Q: What does r2SCAN ΔSCF on HSE06 geometries give for a Si atom (bonded to 3 N at 1.67 to 1.70 Å and 1 Se at 2.72 Å; bonded to the added Se; 5.8 Å into the amorphous Si3N4 from the other interface) at an N dangling bond (backed by two Si) with Se in place of the N (charge +2; 5.3 Å into the amorphous Si3N4 from the interface) in a stack of SiO2 on Si3N4 (remark: atoms' shifts narrowly missed their lab check; one small model of the interface; the frozen core made Si's shifts 12% too large in test molecules)?
A: The Si 2p binding energy shift relative to the average inside the defect-free amorphous Si3N4 is 1.82 eV.

Q: What does HSE06 ΔSCF on r2SCAN geometries give for Al on C's site in 4H-SiC in P63mc (4H polytype, charge -1, on the C site with 4 Si at 1.89 Å, atom: Si with 3 C at 1.89 Å and 1 Al at 2.18 Å, 2.2 Å from the defect) (remark: such values missed their lab check; metastable, as the same atoms form a lower defect; the frozen core may make Si's shifts 10 to 20% too large)?
A: The silicon 2p core-electron binding energy minus its value at the same site in the defect-free lattice is -1.76 eV and the Si 2p core-level binding energy shift relative to the average over Si sites in the perfect crystal is -1.74 eV.

Task: estimate the PBEsol ΔSCF on HSE06 geometries result for a Si atom (bonded to 1 O at 1.61 Å, 2 N at 1.72 to 1.87 Å and 1 C at 1.86 Å; 2.0 Å from the defect's centre; 0.7 Å into the 4H-SiC from the interface) at interstitial H (charge +1; 1.9 Å into the 4H-SiC from the interface) in a stack of model of the nitrided SiO2–4H-SiC(11-20) interface (remark: atoms' shifts narrowly missed their lab check; one small model of the interface; the frozen core made Si's shifts 12% too large in test molecules).
Answer: Si 2p core-level shift (CLS) referenced to the average binding energy inside the 4H-SiC with the defect absent 2.17 eV, initial-state Si 2p CLS vs. the mean line of the defect-free 4H-SiC interior 1.69 eV and screening contribution to the Si 2p binding-energy shift, referenced to the average peak position inside the 4H-SiC without the defect 0.48 eV

Q: What does HSE06 ΔSCF give for a Si atom (bonded to 2 Si at 2.35 Å and 1 Ge at 2.55 Å; 2.0 Å from the defect's centre; 7.9 Å into the Si0.75Ge0.25 from the interface) at a Si vacancy (charge 0; 8.9 Å into the Si0.75Ge0.25 from the interface) in a stack of SiO2/Si0.75Ge0.25(001) strained to Si (remark: atoms' shifts narrowly missed their lab check; one small model of the interface; the alloy is an ordered stand-in; the frozen core made Si's shifts 12% too large in test molecules; not converged with the cell's size)?
A: The E_B(Si 2p, with defect) − E_B(Si 2p, same atom without defect) is 0.01 eV.